Computed values

* Mn3FeS4 (manganese iron sulfide) (Pmn2_1, No. 31): r2SCAN net magnetization 0.12 μB per atom
* ScW2N5 (P-1): r2SCAN net magnetization 0.00 μB per atom
* Ti2Al4C5 (titanium aluminum carbide) (R-3m, No. 166): r2SCAN net magnetization 0.00 μB per atom
* BaCr2Te4 (barium chromium telluride) (P2_1/m, No. 11): r2SCAN (remark: the magnetic order is undecided) net magnetization 0.00 μB per atom
* MgGa2TiO6 (magnesium gallium titanium oxide) (P-1, No. 2): r2SCAN net magnetization 0.00 μB per atom
* Y3ThH6 (yttrium thorium hydride) (R-3m, No. 166): r2SCANh net magnetization 0.00 μB per atom
* Cr2Ge (Cmcm): r2SCAN net magnetization 0.00 μB per atom
* LiCaP (lithium calcium phosphide) (P6_3/mmc, No. 194): r2SCAN net magnetization 0.00 μB per atom
* GaHf3N5 (gallium hafnium nitride) (Imm2, No. 44): r2SCAN net magnetization 0.00 μB per atom
* Hf2GeN4 (Cmmm): r2SCAN net magnetization 0.00 μB per atom
* Ba2PtSiO6 (C2/c, No. 15): r2SCAN net magnetization 0.00 μB per atom
* Ca2RuTcO6 (P21/c): r2SCAN net magnetization 0.00 μB per atom